Computed values

crystal  space group  system  method  remark  result
monoclinic gallia  -  interstitial Pd atom (Pd_i)  r2SCAN with HSE06 band edges  further charges may be stable  zero-phonon transition energy for hole capture by the q = +1 defect 2.09 eV; dFC (hole capture, initial charge state +1) 1.10 eV; mean phonon energy Eph for capture of a hole by the +1 charge state 48 meV; lower-bound Huang-Rhys factor for capture of a hole by the defect with charge +1 22.8; classical activation energy for non-radiative capture of a hole by the defect with charge +1 0.23 eV; luminescence peak if a centre of charge +1 captures a hole radiatively 1.00 eV
B6Ba2MgO12  No. 148  interstitial O (O_i)  r2SCAN with HSE06 band edges  further charges may be stable  no-phonon line energy for electron trapping by the defect in charge state 0 4.39 eV